Computed values

1. Al2GaIn3AsP5 in Cm: SCAN+rVV10 (remark: doubtful: it includes the strain energy of another functional's geometry) energy of mixing ΔE_mix (reference states: In3GaAl2As6 and In3GaAl2P6, both in space group Cm) 8.296 meV per atom